{"compound": "amorphous InGaZnO4", "system": "Zn atom (bonded to 4 O; 2.83 Å from the defect) at interstitial H (charge -1; as a hydroxyl; nearest metals Ga at 2.5 Å, In at 2.6 Å, Zn at 2.8 Å, Zn at 2.9 Å and In at 3.1 Å)", "method": "LAK on r2SCAN geometries", "remark": "such values missed their lab check; a learned potential made the glass; it may ionize in a larger cell; metals trap two of the electrons, and in HSE06 such forms are almost never as stable as charge +1", "⁶⁷Zn quadrupole coupling constant (C_Q) [MHz]": 19.0}